Simulation summary

Calculations on Bi replacing Y in C-type Y2O3 (at the Y site with 6 O neighbors (average distance 2.28 Å), spin moment 1 μB in the -3 charge state and 0 μB in the -4 charge state) with DD-r²SCAN (remark: one charge is never the lowest (negative U); it has rearranged away from the named sites; the same atoms are lower as another defect; such values missed their lab check) yield a lattice relaxation energy in charge state -3, starting from the relaxed structure of charge state -4 of 1.04 eV, a SHR in charge state -3, from the geometry of charge state -4 of 34, an effective phonon energy ħΩ in charge state -3, along the -3/-4 configuration coordinate of 25 meV, a lattice relaxation energy in charge state -4, starting from the relaxed structure of charge state -3 of 1.14 eV, a SHR in charge state -4, from the geometry of charge state -3 of 37 and an effective phonon energy ħΩ in charge state -4, along the -3/-4 configuration coordinate of 25 meV.